Q: What does r²SCAN+U give for FeF3 (ferric fluoride) (space group #136)?
A: The volumetric mass density is 3.66 g cm⁻³.
In the lab, FeF3 (hexagonal) shows a density of 3.52 g/cm³.

Task: estimate the DFT (r2SCAN) result for Cs3LiSn4 (space group #115).
Answer: volumetric mass density 3.99 g cm⁻³, energy relative to competing phases 58 meV atom⁻¹ and atomization energy per atom 2.44 eV atom⁻¹

Q: What does DFT (PBE) give for TaIr (space group #62)?
A: The volumetric mass density is 18.36 g cm⁻³, the energy relative to competing phases is 28 meV atom⁻¹, the atomization energy per atom is 8.30 eV atom⁻¹ and the total density of states (TDOS) at E_F is 0.54 per eV per atom.

Task: estimate the DFT (r2SCAN) result for Mg2Mo3O8 (space group P63mc).
Answer: volumetric mass density 5.42 g cm⁻³, energy relative to competing phases -57 meV atom⁻¹ and atomization energy per atom 5.74 eV atom⁻¹

Task: estimate the DFT (r2SCAN) result for YAuGe (space group #44).
Answer: volumetric mass density 9.55 g cm⁻³, energy relative to competing phases 45 meV atom⁻¹, atomization energy per atom 4.68 eV atom⁻¹ and total density of states (TDOS) at E_F 0.47 per eV per atom

Q: What does DFT (r2SCAN) give for scheelite-type potassium metaperiodate?
A: The volumetric mass density is 3.71 g cm⁻³, the energy relative to competing phases is 78 meV atom⁻¹ and the atomization energy per atom is 3.00 eV atom⁻¹.
Experimentally, KIO4 (I41/a) has a density of 3.62 g/cm³ (tetragonal, 298 K).

Task: estimate the DFT (r2SCAN) result for NiPI7 (space group #173).
Answer: volumetric mass density 4.07 g cm⁻³, energy relative to competing phases 34 meV atom⁻¹ and atomization energy per atom 2.02 eV atom⁻¹

Task: estimate the DFT (r2SCAN) result for LaVGe (space group #139).
Answer: volumetric mass density 6.19 g cm⁻³, atomization energy per atom 4.75 eV atom⁻¹ and total density of states (TDOS) at E_F 0.306 per eV per atom